Compound & Space group & System & expt. & Functional & Remark & Mean electron mass [electron masses] \\
\hline
TiO$_{2}$ & P4$_{2}$/nmc & in the unit cell of HfO$_{2}$ & unstrained TiO2 (anatase, I41/amd): electron mass = 1 m_e (approximate) & PBEsol & - & 0.69 \\
ordered In$_{0.75}$Al$_{0.25}$N & Pm & +3% biaxial strain parallel to (001) & - & LAK & - & 0.12 \\
ordered Sn$_{0.25}$Ge$_{0.25}$Si$_{0.5}$O$_{2}$ & P3 & - & - & PBE & - & 0.65 \\
TiCl4 & P2/c & on the lattice of HfCl4 & - & LDA & doubtful & 4.29 \\
ordered WS$_{1.75}$Se$_{0.25}$ & P3m1 & +5.4% shear deformation between [1-100] and [0001] & - & GFN1-xTB (tight binding) & doubtful: this method may have relaxed the cell to another structure than the given one & 0.60 \\
ordered ZnSe$_{0.5}$Te$_{0.5}$ & Pm & -2.25% biaxial strain in (001), no Poisson relaxation & - & r2SCAN & - & 0.13 \\
TlGaS$_{2}$ & P-6m2 & - & - & PBE+D3(BJ) & - & 0.09 \\
La$_{5}$ScO$_{9}$ & P3m1 & - & - & PBEsol & - & 1.38 \\
Ca$_{2}$PbSnF$_{8}$ & P4mm & - & - & LDA & - & 0.64 \\
Cs$_{2}$HgCl$_{4}$ & P2$_{1}$ & -1.6% biaxial strain parallel to (010) & - & PBEsol+D3(BJ) & doubtful: it relaxed to a cell whose proportions differ from the given one's by over 8% & 0.49 \\
ordered SrHf$_{0.5}$Ti$_{0.5}$O$_{3}$ & Amm2 & -2.4% biaxial strain parallel to (001) & - & PBEsol & doubtful & 2.15 \\
CaSrHf2O6 & P4/mmm & - & - & mBJ & - & 0.62 \\